crystal; space group; case; method; remark; result
Ti₄TaAl₅; #123; Pb(Al) (site 2 of 3), sublattice concentration 1/20; GGA-PBEsol; -; density of states within about 0.4 eV of the Fermi energy 0.792 states/eV per atom
Ru₃Ir; #44; (100) surface plane, slab thickness = 6.8 Å; r²SCAN; -; vacuum work function 4.54 eV
PtPd₄; #87; -; GGA-PBEsol; -; cell volume per atom 14.6 A^3/atom
CsAlSe₂; #40; (110) surface plane, slab thickness = 8.3 Å; N12-SX; -; computed Eg 3.31 eV
Cu₅AuSn₂; #38; -; r²SCAN; -; density of states within about 0.4 eV of the Fermi energy 0.258 states/eV per atom
Si₇GeSn₆; #44; Sn(Si)⁰ (site 5 of 7), 28 atoms per supercell, pure elements as reference; PET-OMAD-S (machine-learned potential); -; defect formation energy 0.03 eV
InGa₂Sb₃; #36; (110) surface plane, slab thickness = 8.6 Å; GGA-PBEsol; -; computed smallest direct gap 1.133 eV
RhCo; P3m1; Ni substituting for Co (site 6 of 7), 14.3% Ni; r²SCAN; -; "cell length a 2.631 Å; unit cell dimension c 29.18 Å; average of the 12 shortest interatomic distances from the doping site 2.551 Å; ΔV/V (per-atom volumes) 0.055 %"
Fe₅Co₆Si; #71; (001) surface plane, slab thickness = 5.9 Å; PBEsol+SOC; -; vacuum work function 5.03 eV
Cs₂KIrF₆; #225; (110) surface plane, slab thickness = 9.6 Å; BLYP; -; IP 3.58 eV
Ba₂Ag₅BiS₆; #12; Se(S) (next to 1 Ag, 3 Ba and 2 Bi), sublattice concentration 1/18; r²SCAN; -; energy of substitution 0.14 eV
Ca₂Ni₃CuSi₂; #156; (112̄0) surface plane, slab thickness = 7.9 Å; HSE06; doubtful: it includes the strain energy of another functional's geometry; E_surf 1.43 J/m²
Ti₂RuNiGe₂; #31; (110) surface plane, slab thickness = 9.7 Å; r²SCAN; -; vacuum work function 4.23 eV
rock-salt scandium nitride; -; -; r²SCAN; -; "Hill shear modulus 168.4 GPa; Hill Young's modulus EH 400.0 GPa; C11 419.0 GPa; C12 110.4 GPa; C44 178.6 GPa; Poisson's ratio (Voigt–Reuss–Hill average) 0.187"
In₂Ga₂S₃Se₃; #5; -; PET-OMAD-S (machine-learned potential); -; cell volume per atom 21.6 A^3/atom
Ta₂V₂C₃; #2; -; r²SCAN; -; cell volume per atom 11.3 A^3/atom
Y₂NiF₈; #12; (110) surface plane, slab thickness = 11.0 Å; PBEsol+U; -; computed Eg 4.29 eV
PtS₂Cl₂; #12; -; vdW-DF2; -; conduction-band effective mass 0.97 m0
K₂CdPbO₄; #10; Pb(Cd)⁰, calculated in a cell of 32 atoms; AM05; -; "computed maximum gap around the Fermi energy 0.718 eV; computed HOMO-LUMO gap 0.477 eV"
Cu₄As; #87; (101) surface plane, slab thickness = 9.3 Å; r²SCAN; -; vacuum work function 4.23 eV
CaRu4Sn6; I-42m; (001) surface, 4.9 Å film; rMS-RPBEl; doubtful: it includes the strain energy of another functional's geometry; E_surf 1.37 J/m²
Pd₂Co₂Ni₂SiGe₂; #6; -; SevenNet-0 (machine-learned potential); -; enthalpy of formation -0.42 eV/atom
A15 Ti₃Ir; -; Zn(Ir), sublattice concentration 1/8; r²SCAN+SOC; -; energy of substitution 1.89 eV
Sr₂CuO₂ClI; #107; V(O)⁰, calculated in a cell of 35 atoms; GGA-PBEsol; -; density of states within about 0.4 eV of the Fermi energy 0.108 states/eV per atom
Zr₂Ti₂VN₅; #107; v(N)⁰ (next to 2 Ti and 4 Zr), calculated in a cell of 50 atoms; r²SCAN+D3(BJ)-ATM; -; density of states within about 0.4 eV of the Fermi energy 0.436 states/eV per atom
V₅B₂C; #140; v(B)⁰, calculated in a cell of 32 atoms; GGA-PBEsol; -; density of states within about 0.4 eV of the Fermi energy 0.545 states/eV per atom
YAuSi; #187; Si(Au)⁰, calculated in a cell of 36 atoms; HSE06; -; density of states within about 0.4 eV of the Fermi energy 0.388 states/eV per atom
LaRh2NiGa4; R-3m; neutral La vacancy, 32-atom cell; HSE12; -; density of states within about 0.4 eV of the Fermi energy 0.312 states/eV per atom
CuNi₃V₄O₁₄; #1; -; MACE-MPA-0 (machine-learned potential); -; "vt (polycrystal) 2.615 km s⁻¹; Debye temperature ΘD from the average sound velocity 362.9 K"
Cs₃ReO₄; #121; Ba(Cs) (site 1 of 2), sublattice concentration 1/12; LDA; -; "total spin moment ms of the cell 0.999 μB; maximum spin magnetic moment on a single atom 0.308 μB"
Al₅AsSe₄; #71; -; GGA-PBEsol; -; compression modulus 76 GPa
Rh₄Zn₂SnSi; #123; V(Rh)⁰, calculated in a cell of 32 atoms; r²SCAN; -; "average outward movement of the atoms coordinating the defect site -0.030 Å; greatest distance moved by any host atom 0.195 Å"